Computed values

We ran r2SCAN + spin-orbit coupling on holes in yttrium rhodium silicide (YRh3Si2) in #191 (remark: The undoped crystal's own electrons and holes change the coefficient by 10 μV/K or more up to 10²¹ per cm³ at 300 K, up to 10²¹ at 600 K and up to 10²¹ at 900 K, and the second set's often at heavier doping and lower temperature too. Those values, of which some even have their sign reversed, hang on the overlap, and on giving electrons and holes the same relaxation time. HSE06 gives these bands no gap) and found that its 600 K Seebeck coefficient when doped to 1e+18 carriers per cubic centimeter is -6 μV/K, its 600 K Seebeck coefficient when doped to 1e+19 carriers per cubic centimeter is -5 μV/K, its 600 K Seebeck coefficient when doped to 1e+20 carriers per cubic centimeter is -5 μV/K and its 600 K Seebeck coefficient when doped to 1e+21 carriers per cubic centimeter is -2 μV/K.
We ran HSE06 + spin-orbit coupling on holes in magnesium beryllium arsenide (MgBe2As2) in #164 and found that its 600 K Seebeck coefficient when doped to 1e+18 carriers per cubic centimeter is 504 μV/K, its 600 K Seebeck coefficient when doped to 1e+19 carriers per cubic centimeter is 312 μV/K, its 600 K Seebeck coefficient when doped to 1e+20 carriers per cubic centimeter is 158 μV/K and its 600 K Seebeck coefficient when doped to 1e+21 carriers per cubic centimeter is 62 μV/K.
We ran r2SCAN + spin-orbit coupling on n-type conduction in hafnium zirconium nickel antimonide (Hf2ZrNi4Sb4) in #121 (remark: The undoped crystal's own electrons and holes change the coefficient by 10 μV/K or more up to 10¹⁸ per cm³ at 600 K and up to 10¹⁹ at 900 K, and the second set's often at heavier doping and lower temperature too. Those values hang on the gap, and on giving electrons and holes the same relaxation time. HSE06 gives these bands a gap of 0.87 eV) and found that its 600 K Seebeck coefficient when doped to 1e+18 carriers per cubic centimeter is -649 μV/K, its 600 K Seebeck coefficient when doped to 1e+19 carriers per cubic centimeter is -475 μV/K, its 600 K Seebeck coefficient when doped to 1e+20 carriers per cubic centimeter is -281 μV/K and its 600 K Seebeck coefficient when doped to 1e+21 carriers per cubic centimeter is -117 μV/K.
When holes in α-Na2S2 in P-62m is calculated with r2SCAN + spin-orbit coupling (remark: The undoped crystal's own electrons and holes change the coefficient by 10 μV/K or more up to 10¹⁸ per cm³ at 900 K, and the second set's often at heavier doping and lower temperature too. Those values hang on the gap, and on giving electrons and holes the same relaxation time. r2SCAN usually makes a gap too narrow. HSE06 gives these bands a gap of 1.89 eV), the 600 K Seebeck coefficient when doped to 1e+18 carriers per cubic centimeter is 694 μV/K, the 600 K Seebeck coefficient when doped to 1e+19 carriers per cubic centimeter is 497 μV/K, the 600 K Seebeck coefficient when doped to 1e+20 carriers per cubic centimeter is 304 μV/K and the 600 K Seebeck coefficient when doped to 1e+21 carriers per cubic centimeter is 136 μV/K.
When holes in Ca3AsBr3 in Pm-3m is calculated with HSE06 + spin-orbit coupling, the 600 K Seebeck coefficient when doped to 1e+18 carriers per cubic centimeter is 553 μV/K, the 600 K Seebeck coefficient when doped to 1e+19 carriers per cubic centimeter is 356 μV/K, the 600 K Seebeck coefficient when doped to 1e+20 carriers per cubic centimeter is 176 μV/K and the 600 K Seebeck coefficient when doped to 1e+21 carriers per cubic centimeter is 74 μV/K.
We ran HSE06 + spin-orbit coupling on electrons in ZnC2S2O6F6 in R-3 and found that its 600 K Seebeck coefficient when doped to 1e+18 carriers per cubic centimeter is -642 μV/K, its 600 K Seebeck coefficient when doped to 1e+19 carriers per cubic centimeter is -444 μV/K, its 600 K Seebeck coefficient when doped to 1e+20 carriers per cubic centimeter is -248 μV/K and its 600 K Seebeck coefficient when doped to 1e+21 carriers per cubic centimeter is -81 μV/K.
When holes in SrNbO2N in #46 is calculated with HSE06 + spin-orbit coupling, the 600 K Seebeck coefficient when doped to 1e+18 carriers per cubic centimeter is 743 μV/K, the 600 K Seebeck coefficient when doped to 1e+19 carriers per cubic centimeter is 545 μV/K, the 600 K Seebeck coefficient when doped to 1e+20 carriers per cubic centimeter is 348 μV/K and the 600 K Seebeck coefficient when doped to 1e+21 carriers per cubic centimeter is 155 μV/K.
We ran HSE06 hybrid DFT on electrons in Ba2SmNbO6 in Fm-3m and found that its 600 K Seebeck coefficient when doped to 1e+18 carriers per cubic centimeter is -726 μV/K, its 600 K Seebeck coefficient when doped to 1e+19 carriers per cubic centimeter is -528 μV/K, its 600 K Seebeck coefficient when doped to 1e+20 carriers per cubic centimeter is -330 μV/K and its 600 K Seebeck coefficient when doped to 1e+21 carriers per cubic centimeter is -136 μV/K.
We ran r2SCAN + spin-orbit coupling on n-type conduction in scandium nickel phosphide (ScNiP) in #62 (remark: The undoped crystal's own electrons and holes change the coefficient by 10 μV/K or more up to 10²⁰ per cm³ at 300 K, up to 10²¹ at 600 K and up to 10²¹ at 900 K, and the second set's often at heavier doping and lower temperature too. Those values hang on the overlap, and on giving electrons and holes the same relaxation time. r2SCAN can close a real gap. HSE06 gives these bands no gap) and found that its 600 K Seebeck coefficient when doped to 1e+18 carriers per cubic centimeter is -34 μV/K, its 600 K Seebeck coefficient when doped to 1e+19 carriers per cubic centimeter is -37 μV/K, its 600 K Seebeck coefficient when doped to 1e+20 carriers per cubic centimeter is -62 μV/K and its 600 K Seebeck coefficient when doped to 1e+21 carriers per cubic centimeter is -102 μV/K.
We ran HSE06 + spin-orbit coupling on holes in RbCd(CO3)F in P-6c2 (remark: The holes are so heavy that they may hop rather than move in bands, which the calculation assumes) and found that its 600 K Seebeck coefficient when doped to 1e+18 carriers per cubic centimeter is 880 μV/K, its 600 K Seebeck coefficient when doped to 1e+19 carriers per cubic centimeter is 682 μV/K, its 600 K Seebeck coefficient when doped to 1e+20 carriers per cubic centimeter is 483 μV/K and its 600 K Seebeck coefficient when doped to 1e+21 carriers per cubic centimeter is 283 μV/K.
We ran HSE06 + spin-orbit coupling on n-type conduction in barium gallium oxide (BaGa2O4) in #36 and found that its 600 K Seebeck coefficient when doped to 1e+18 carriers per cubic centimeter is -457 μV/K, its 600 K Seebeck coefficient when doped to 1e+19 carriers per cubic centimeter is -263 μV/K and its 600 K Seebeck coefficient when doped to 1e+20 carriers per cubic centimeter is -99 μV/K.
We ran r2SCAN + spin-orbit coupling on electrons in Na3BiO(OH)4·2H2O in P-1 and found that its 600 K Seebeck coefficient when doped to 1e+18 carriers per cubic centimeter is -689 μV/K, its 600 K Seebeck coefficient when doped to 1e+19 carriers per cubic centimeter is -490 μV/K, its 600 K Seebeck coefficient when doped to 1e+20 carriers per cubic centimeter is -292 μV/K and its 600 K Seebeck coefficient when doped to 1e+21 carriers per cubic centimeter is -91 μV/K.
When holes in K2TiS3 in C2/c is calculated with r2SCAN + spin-orbit coupling, the 600 K Seebeck coefficient when doped to 1e+18 carriers per cubic centimeter is 678 μV/K, the 600 K Seebeck coefficient when doped to 1e+19 carriers per cubic centimeter is 480 μV/K, the 600 K Seebeck coefficient when doped to 1e+20 carriers per cubic centimeter is 284 μV/K and the 600 K Seebeck coefficient when doped to 1e+21 carriers per cubic centimeter is 108 μV/K.
When n-type conduction in Sc2(SeO3)3 in #176 is calculated with r2SCAN + spin-orbit coupling, the 600 K Seebeck coefficient when doped to 1e+18 carriers per cubic centimeter is -629 μV/K, the 600 K Seebeck coefficient when doped to 1e+19 carriers per cubic centimeter is -432 μV/K, the 600 K Seebeck coefficient when doped to 1e+20 carriers per cubic centimeter is -239 μV/K and the 600 K Seebeck coefficient when doped to 1e+21 carriers per cubic centimeter is -77 μV/K.
We ran r2SCAN + spin-orbit coupling on electrons in Ca3Al3TaSi2O14 in P321 (remark: The electrons are so heavy that they may hop rather than move in bands, which the calculation assumes) and found that its 600 K Seebeck coefficient when doped to 1e+18 carriers per cubic centimeter is -794 μV/K, its 600 K Seebeck coefficient when doped to 1e+19 carriers per cubic centimeter is -596 μV/K, its 600 K Seebeck coefficient when doped to 1e+20 carriers per cubic centimeter is -397 μV/K and its 600 K Seebeck coefficient when doped to 1e+21 carriers per cubic centimeter is -192 μV/K.
When electrons in Au2SnS3 in Cmc21 is calculated with r2SCAN + spin-orbit coupling, the 600 K Seebeck coefficient when doped to 1e+18 carriers per cubic centimeter is -634 μV/K, the 600 K Seebeck coefficient when doped to 1e+19 carriers per cubic centimeter is -437 μV/K, the 600 K Seebeck coefficient when doped to 1e+20 carriers per cubic centimeter is -246 μV/K and the 600 K Seebeck coefficient when doped to 1e+21 carriers per cubic centimeter is -83 μV/K.
When holes in zinc-blende GaSb in F-43m is calculated with r2SCAN + spin-orbit coupling (remark: The undoped crystal's own electrons and holes change the coefficient by 10 μV/K or more up to 10¹⁸ per cm³ at 600 K and up to 10¹⁹ at 900 K, and the second set's often at heavier doping and lower temperature too. Those values, of which some even have their sign reversed, hang on the gap, and on giving electrons and holes the same relaxation time. r2SCAN usually makes a gap too narrow. HSE06 gives these bands a gap of 0.66 eV), the 600 K Seebeck coefficient when doped to 1e+18 carriers per cubic centimeter is 265 μV/K, the 600 K Seebeck coefficient when doped to 1e+19 carriers per cubic centimeter is 282 μV/K and the 600 K Seebeck coefficient when doped to 1e+20 carriers per cubic centimeter is 124 μV/K.
We ran r2SCAN + spin-orbit coupling on holes in ZnPdF6 in R-3 and found that its 600 K Seebeck coefficient when doped to 1e+18 carriers per cubic centimeter is 821 μV/K, its 600 K Seebeck coefficient when doped to 1e+19 carriers per cubic centimeter is 623 μV/K, its 600 K Seebeck coefficient when doped to 1e+20 carriers per cubic centimeter is 425 μV/K and its 600 K Seebeck coefficient when doped to 1e+21 carriers per cubic centimeter is 227 μV/K.
We ran HSE06 hybrid DFT on n-type conduction in half-Heusler ErNiSb in #216 and found that its 600 K Seebeck coefficient when doped to 1e+18 carriers per cubic centimeter is -40 μV/K, its 600 K Seebeck coefficient when doped to 1e+19 carriers per cubic centimeter is -410 μV/K, its 600 K Seebeck coefficient when doped to 1e+20 carriers per cubic centimeter is -262 μV/K and its 600 K Seebeck coefficient when doped to 1e+21 carriers per cubic centimeter is -90 μV/K.
When holes in AgAsO3 in R-3 is calculated with r2SCAN + spin-orbit coupling (remark: The undoped crystal's own electrons and holes change the coefficient by 10 μV/K or more up to 10¹⁹ per cm³ at 900 K, and the second set's often at heavier doping and lower temperature too. Those values hang on the gap, and on giving electrons and holes the same relaxation time. r2SCAN usually makes a gap too narrow. HSE06 gives these bands a gap of 2.17 eV), the 600 K Seebeck coefficient when doped to 1e+18 carriers per cubic centimeter is 803 μV/K, the 600 K Seebeck coefficient when doped to 1e+19 carriers per cubic centimeter is 606 μV/K, the 600 K Seebeck coefficient when doped to 1e+20 carriers per cubic centimeter is 408 μV/K and the 600 K Seebeck coefficient when doped to 1e+21 carriers per cubic centimeter is 212 μV/K.
We ran r2SCAN + spin-orbit coupling on holes in Sr2SnBiP in P21/m (remark: The undoped crystal's own electrons and holes change the coefficient by 10 μV/K or more up to 10¹⁹ per cm³ at 600 K and up to 10²⁰ at 900 K, and the second set's often at heavier doping and lower temperature too. Those values, of which some even have their sign reversed, hang on the gap, and on giving electrons and holes the same relaxation time. r2SCAN usually makes a gap too narrow. HSE06 gives these bands a gap of 0.40 eV) and found that its 600 K Seebeck coefficient when doped to 1e+18 carriers per cubic centimeter is -140 μV/K, its 600 K Seebeck coefficient when doped to 1e+19 carriers per cubic centimeter is 309 μV/K, its 600 K Seebeck coefficient when doped to 1e+20 carriers per cubic centimeter is 205 μV/K and its 600 K Seebeck coefficient when doped to 1e+21 carriers per cubic centimeter is 64 μV/K.
When n-type conduction in yttrium niobium oxide (Y11Nb3O24) in #1 is calculated with HSE06 + spin-orbit coupling (remark: The electrons are so heavy that they may hop rather than move in bands, which the calculation assumes), the 600 K Seebeck coefficient when doped to 1e+18 carriers per cubic centimeter is -733 μV/K, the 600 K Seebeck coefficient when doped to 1e+19 carriers per cubic centimeter is -534 μV/K, the 600 K Seebeck coefficient when doped to 1e+20 carriers per cubic centimeter is -335 μV/K and the 600 K Seebeck coefficient when doped to 1e+21 carriers per cubic centimeter is -131 μV/K.
We ran HSE06 + spin-orbit coupling on n-type conduction in h-BaTiO3 and found that its 600 K Seebeck coefficient when doped to 1e+18 carriers per cubic centimeter is -550 μV/K, its 600 K Seebeck coefficient when doped to 1e+19 carriers per cubic centimeter is -354 μV/K, its 600 K Seebeck coefficient when doped to 1e+20 carriers per cubic centimeter is -180 μV/K and its 600 K Seebeck coefficient when doped to 1e+21 carriers per cubic centimeter is -122 μV/K.
When holes in SrAg2GeSe2S2 in #5 is calculated with HSE06 + spin-orbit coupling, the 600 K Seebeck coefficient when doped to 1e+18 carriers per cubic centimeter is 471 μV/K, the 600 K Seebeck coefficient when doped to 1e+19 carriers per cubic centimeter is 277 μV/K and the 600 K Seebeck coefficient when doped to 1e+20 carriers per cubic centimeter is 110 μV/K.
When n-type conduction in gallium tantalum oxide (GaTaO4) in #12 is calculated with r2SCAN + spin-orbit coupling, the 600 K Seebeck coefficient when doped to 1e+18 carriers per cubic centimeter is -675 μV/K, the 600 K Seebeck coefficient when doped to 1e+19 carriers per cubic centimeter is -477 μV/K, the 600 K Seebeck coefficient when doped to 1e+20 carriers per cubic centimeter is -282 μV/K and the 600 K Seebeck coefficient when doped to 1e+21 carriers per cubic centimeter is -112 μV/K.
When holes in YInTeO6 in #163 is calculated with HSE06 + spin-orbit coupling (remark: The holes are so heavy that they may hop rather than move in bands, which the calculation assumes), the 600 K Seebeck coefficient when doped to 1e+18 carriers per cubic centimeter is 883 μV/K, the 600 K Seebeck coefficient when doped to 1e+19 carriers per cubic centimeter is 684 μV/K, the 600 K Seebeck coefficient when doped to 1e+20 carriers per cubic centimeter is 486 μV/K and the 600 K Seebeck coefficient when doped to 1e+21 carriers per cubic centimeter is 289 μV/K.
We ran HSE06 + spin-orbit coupling on holes in ThNF in #166 and found that its 600 K Seebeck coefficient when doped to 1e+18 carriers per cubic centimeter is 696 μV/K, its 600 K Seebeck coefficient when doped to 1e+19 carriers per cubic centimeter is 498 μV/K, its 600 K Seebeck coefficient when doped to 1e+20 carriers per cubic centimeter is 300 μV/K and its 600 K Seebeck coefficient when doped to 1e+21 carriers per cubic centimeter is 107 μV/K.
We ran r2SCAN + spin-orbit coupling on holes in calcium bismuth oxide (CaBi2O4) in #74 and found that its 600 K Seebeck coefficient when doped to 1e+18 carriers per cubic centimeter is 708 μV/K, its 600 K Seebeck coefficient when doped to 1e+19 carriers per cubic centimeter is 510 μV/K, its 600 K Seebeck coefficient when doped to 1e+20 carriers per cubic centimeter is 313 μV/K and its 600 K Seebeck coefficient when doped to 1e+21 carriers per cubic centimeter is 126 μV/K.
We ran r2SCAN + spin-orbit coupling on holes in rocksalt CaTe and found that its 600 K Seebeck coefficient when doped to 1e+18 carriers per cubic centimeter is 539 μV/K, its 600 K Seebeck coefficient when doped to 1e+19 carriers per cubic centimeter is 342 μV/K, its 600 K Seebeck coefficient when doped to 1e+20 carriers per cubic centimeter is 161 μV/K and its 600 K Seebeck coefficient when doped to 1e+21 carriers per cubic centimeter is 49 μV/K.
When holes in strontium niobium oxide (SrNb8O14) in #55 is calculated with r2SCAN + spin-orbit coupling (remark: The undoped crystal's own electrons and holes change the coefficient by 10 μV/K or more up to 10¹⁸ per cm³ at 300 K, up to 10²⁰ at 600 K and up to 10²¹ at 900 K, and the second set's often at heavier doping and lower temperature too. Those values, of which some even have their sign reversed, hang on the gap, and on giving electrons and holes the same relaxation time. r2SCAN usually makes a gap too narrow. HSE06 gives these bands a gap of 0.92 eV), the 600 K Seebeck coefficient when doped to 1e+18 carriers per cubic centimeter is -254 μV/K, the 600 K Seebeck coefficient when doped to 1e+19 carriers per cubic centimeter is -151 μV/K, the 600 K Seebeck coefficient when doped to 1e+20 carriers per cubic centimeter is 314 μV/K and the 600 K Seebeck coefficient when doped to 1e+21 carriers per cubic centimeter is 180 μV/K.
We ran r2SCAN + spin-orbit coupling on holes in Mg2Rh5GeB2 in #127 (remark: The undoped crystal's own electrons and holes change the coefficient by 10 μV/K or more up to 10²⁰ per cm³ at 300 K, up to 10²⁰ at 600 K and up to 10²¹ at 900 K, and the second set's often at heavier doping and lower temperature too. Those values hang on the overlap, and on giving electrons and holes the same relaxation time. r2SCAN can close a real gap) and found that its 600 K Seebeck coefficient when doped to 1e+18 carriers per cubic centimeter is 26 μV/K, its 600 K Seebeck coefficient when doped to 1e+19 carriers per cubic centimeter is 26 μV/K, its 600 K Seebeck coefficient when doped to 1e+20 carriers per cubic centimeter is 27 μV/K and its 600 K Seebeck coefficient when doped to 1e+21 carriers per cubic centimeter is 27 μV/K.
When holes in Ag2SO4 in #121 is calculated with r2SCAN + spin-orbit coupling, the 600 K Seebeck coefficient when doped to 1e+18 carriers per cubic centimeter is 607 μV/K, the 600 K Seebeck coefficient when doped to 1e+19 carriers per cubic centimeter is 409 μV/K, the 600 K Seebeck coefficient when doped to 1e+20 carriers per cubic centimeter is 219 μV/K and the 600 K Seebeck coefficient when doped to 1e+21 carriers per cubic centimeter is 75 μV/K.